Computed values

formula	symmetry	case	method	remark	result
YPdIn	P6̄2m	r2SCAN structure	PBEsol	-	ballistic conductance per area (across the (0001) plane) 0.599 ×10¹⁵ S/m²; ballistic conductance per area (across the (10-10) plane) 0.352 ×10¹⁵ S/m²; ballistic conductance per area (across the (11-20) plane) 0.352 ×10¹⁵ S/m²; ballistic conductance per area (across the (10-11) plane) 0.591 ×10¹⁵ S/m²
fluorite-type AuGa₂	-	-	PBEsol	not checked against measurements	ballistic conductance per area (across the (001) plane) 0.709 ×10¹⁵ S/m²; ballistic conductance per area (across the (110) plane) 0.728 ×10¹⁵ S/m²; ballistic conductance per area (across the (111) plane) 0.754 ×10¹⁵ S/m²; ballistic conductance per area (mean over all planes) 0.732 ×10¹⁵ S/m²
β-IrSn₄	-	r2SCAN structure	r²SCAN	-	ballistic conductance per area (across the (001) plane) 0.270 ×10¹⁵ S/m²; ballistic conductance per area (across the (100) plane) 0.340 ×10¹⁵ S/m²; ballistic conductance per area (across the (110) plane) 0.351 ×10¹⁵ S/m²; ballistic conductance per area (across the (101) plane) 0.341 ×10¹⁵ S/m²; ballistic conductance per area (across the (111) plane) 0.351 ×10¹⁵ S/m²
Cu3Al	Pmmn	r2SCAN structure, axes a < c < b	HSE06	-	ballistic conductance per area (across the (001) plane) 0.936 ×10¹⁵ S/m²; ballistic conductance per area (across the (100) plane) 1.06 ×10¹⁵ S/m²; ballistic conductance per area (across the (010) plane) 0.947 ×10¹⁵ S/m²; ballistic conductance per area (across the (110) plane) 1.01 ×10¹⁵ S/m²; ballistic conductance per area (across the (101) plane) 1.02 ×10¹⁵ S/m²; ballistic conductance per area (across the (011) plane) 0.963 ×10¹⁵ S/m²
Nb₄AlC₃ MAX phase	-	r2SCAN structure	r2SCAN + spin-orbit coupling	-	ballistic conductance per area (across the (0001) plane) 0.224 ×10¹⁵ S/m²; ballistic conductance per area (across the (10-10) plane) 0.366 ×10¹⁵ S/m²; ballistic conductance per area (across the (11-20) plane) 0.372 ×10¹⁵ S/m²; ballistic conductance per area (across the (10-11) plane) 0.365 ×10¹⁵ S/m²
KNi2In9	P6/mmm	r2SCAN structure	PBEsol	-	ballistic conductance per area (across the (0001) plane) 0.382 ×10¹⁵ S/m²; ballistic conductance per area (across the (10-10) plane) 0.298 ×10¹⁵ S/m²; ballistic conductance per area (across the (11-20) plane) 0.296 ×10¹⁵ S/m²; ballistic conductance per area (across the (10-11) plane) 0.378 ×10¹⁵ S/m²
LaPt	Cmcm	r2SCAN structure, axes a < c < b	HSE06	-	ballistic conductance per area (across the (001) plane) 0.763 ×10¹⁵ S/m²; ballistic conductance per area (across the (100) plane) 0.595 ×10¹⁵ S/m²; ballistic conductance per area (across the (010) plane) 0.515 ×10¹⁵ S/m²; ballistic conductance per area (across the (110) plane) 0.605 ×10¹⁵ S/m²; ballistic conductance per area (across the (101) plane) 0.714 ×10¹⁵ S/m²; ballistic conductance per area (across the (011) plane) 0.730 ×10¹⁵ S/m²
BaPd	Cmcm	r2SCAN structure, axes a < c < b	LAK	-	ballistic conductance per area (across the (001) plane) 0.0906 ×10¹⁵ S/m²; ballistic conductance per area (across the (100) plane) 0.0589 ×10¹⁵ S/m²; ballistic conductance per area (across the (010) plane) 0.0634 ×10¹⁵ S/m²; ballistic conductance per area (across the (110) plane) 0.0600 ×10¹⁵ S/m²; ballistic conductance per area (across the (101) plane) 0.0826 ×10¹⁵ S/m²; ballistic conductance per area (across the (011) plane) 0.0912 ×10¹⁵ S/m²
LuRu	Pm3̄m	-	PBEsol	not checked against measurements	ballistic conductance per area (across the (001) plane) 1.07 ×10¹⁵ S/m²; ballistic conductance per area (across the (110) plane) 1.17 ×10¹⁵ S/m²; ballistic conductance per area (across the (111) plane) 1.18 ×10¹⁵ S/m²; ballistic conductance per area (mean over all planes) 1.15 ×10¹⁵ S/m²
Heusler AgAuZn₂	-	-	RPBE	not checked against measurements	ballistic conductance per area (across the (001) plane) 0.852 ×10¹⁵ S/m²; ballistic conductance per area (across the (110) plane) 0.833 ×10¹⁵ S/m²; ballistic conductance per area (across the (111) plane) 0.864 ×10¹⁵ S/m²; ballistic conductance per area (mean over all planes) 0.848 ×10¹⁵ S/m²
Hg	P6/mmm	r2SCAN structure	r²SCAN	the lattice has imaginary phonons at 295 K in one or more functionals	ballistic conductance per area (across the (0001) plane) 0.205 ×10¹⁵ S/m²; ballistic conductance per area (across the (10-10) plane) 0.259 ×10¹⁵ S/m²; ballistic conductance per area (across the (11-20) plane) 0.260 ×10¹⁵ S/m²; ballistic conductance per area (across the (10-11) plane) 0.225 ×10¹⁵ S/m²
CaCuIn2	Cmcm	r2SCAN structure, axes a < c < b	PBEsol	-	ballistic conductance per area (across the (001) plane) 0.378 ×10¹⁵ S/m²; ballistic conductance per area (across the (100) plane) 0.423 ×10¹⁵ S/m²; ballistic conductance per area (across the (010) plane) 0.338 ×10¹⁵ S/m²; ballistic conductance per area (across the (110) plane) 0.422 ×10¹⁵ S/m²; ballistic conductance per area (across the (101) plane) 0.424 ×10¹⁵ S/m²; ballistic conductance per area (across the (011) plane) 0.388 ×10¹⁵ S/m²
Sr₃In₁₁	Immm	r2SCAN structure, axes a < b < c	PBEsol	-	ballistic conductance per area (across the (001) plane) 0.349 ×10¹⁵ S/m²; ballistic conductance per area (across the (100) plane) 0.384 ×10¹⁵ S/m²; ballistic conductance per area (across the (010) plane) 0.330 ×10¹⁵ S/m²; ballistic conductance per area (across the (110) plane) 0.378 ×10¹⁵ S/m²; ballistic conductance per area (across the (101) plane) 0.379 ×10¹⁵ S/m²; ballistic conductance per area (across the (011) plane) 0.351 ×10¹⁵ S/m²
YIrSi	Pnma	r2SCAN structure, axes b < a < c	PBEsol	-	ballistic conductance per area (across the (111) plane) 0.309 ×10¹⁵ S/m²
ScOs₃B₄	Cmcm	r2SCAN structure, axes a < c < b	PBEsol	-	ballistic conductance per area (across the (001) plane) 0.361 ×10¹⁵ S/m²; ballistic conductance per area (across the (100) plane) 0.335 ×10¹⁵ S/m²; ballistic conductance per area (across the (010) plane) 0.0695 ×10¹⁵ S/m²; ballistic conductance per area (across the (110) plane) 0.325 ×10¹⁵ S/m²; ballistic conductance per area (across the (101) plane) 0.338 ×10¹⁵ S/m²; ballistic conductance per area (across the (011) plane) 0.284 ×10¹⁵ S/m²
CsHg₂	Imma	r2SCAN structure, axes a < b < c	PBEsol	-	ballistic conductance per area (across the (111) plane) 0.282 ×10¹⁵ S/m²
ZrNbP	Pnma	r2SCAN structure, axes b < a < c	PBEsol	-	ballistic conductance per area (across the (001) plane) 0.425 ×10¹⁵ S/m²; ballistic conductance per area (across the (100) plane) 0.432 ×10¹⁵ S/m²; ballistic conductance per area (across the (010) plane) 0.378 ×10¹⁵ S/m²; ballistic conductance per area (across the (110) plane) 0.394 ×10¹⁵ S/m²; ballistic conductance per area (across the (101) plane) 0.434 ×10¹⁵ S/m²; ballistic conductance per area (across the (011) plane) 0.382 ×10¹⁵ S/m²
ReCoB	Pnma	r2SCAN structure, axes b < a < c	HSE06	-	ballistic conductance per area (across the (001) plane) 0.473 ×10¹⁵ S/m²; ballistic conductance per area (across the (100) plane) 0.353 ×10¹⁵ S/m²; ballistic conductance per area (across the (010) plane) 0.655 ×10¹⁵ S/m²; ballistic conductance per area (across the (110) plane) 0.592 ×10¹⁵ S/m²; ballistic conductance per area (across the (101) plane) 0.413 ×10¹⁵ S/m²; ballistic conductance per area (across the (011) plane) 0.617 ×10¹⁵ S/m²
Pd2Ga	Pnma	r2SCAN structure, axes b < a < c	PBEsol	-	ballistic conductance per area (across the (001) plane) 0.626 ×10¹⁵ S/m²; ballistic conductance per area (across the (100) plane) 0.411 ×10¹⁵ S/m²; ballistic conductance per area (across the (010) plane) 0.600 ×10¹⁵ S/m²; ballistic conductance per area (across the (110) plane) 0.545 ×10¹⁵ S/m²; ballistic conductance per area (across the (101) plane) 0.502 ×10¹⁵ S/m²; ballistic conductance per area (across the (011) plane) 0.635 ×10¹⁵ S/m²
alpha-PtBi₂	-	r2SCAN structure, axes a < b < c	LAK	without dispersion, so weakly bound layers or chains may lie too far apart	ballistic conductance per area (across the (001) plane) 0.170 ×10¹⁵ S/m²; ballistic conductance per area (across the (100) plane) 0.162 ×10¹⁵ S/m²; ballistic conductance per area (across the (010) plane) 0.170 ×10¹⁵ S/m²; ballistic conductance per area (across the (110) plane) 0.161 ×10¹⁵ S/m²; ballistic conductance per area (across the (101) plane) 0.167 ×10¹⁵ S/m²; ballistic conductance per area (across the (011) plane) 0.175 ×10¹⁵ S/m²
LuNiSn4	Cmmm	r2SCAN structure, axes a < c < b	r2SCAN + spin-orbit coupling	-	ballistic conductance per area (across the (111) plane) 0.407 ×10¹⁵ S/m²
LaSn2	Cmmm	r2SCAN structure, axes a < c < b	HSE06	-	ballistic conductance per area (across the (111) plane) 0.396 ×10¹⁵ S/m²
CaPd₂P₂	I4/mmm	-	HSE06	not checked against measurements	ballistic conductance per area (across the (001) plane) 0.648 ×10¹⁵ S/m²; ballistic conductance per area (across the (100) plane) 0.485 ×10¹⁵ S/m²; ballistic conductance per area (across the (110) plane) 0.497 ×10¹⁵ S/m²; ballistic conductance per area (across the (101) plane) 0.531 ×10¹⁵ S/m²; ballistic conductance per area (across the (111) plane) 0.512 ×10¹⁵ S/m²; ballistic conductance per area (mean over all planes) 0.561 ×10¹⁵ S/m²
cubic perovskite BaNbO3	Pm-3m	r2SCAN structure	HSE06	-	ballistic conductance per area (across the (001) plane) 0.437 ×10¹⁵ S/m²; ballistic conductance per area (across the (110) plane) 0.500 ×10¹⁵ S/m²; ballistic conductance per area (across the (111) plane) 0.513 ×10¹⁵ S/m²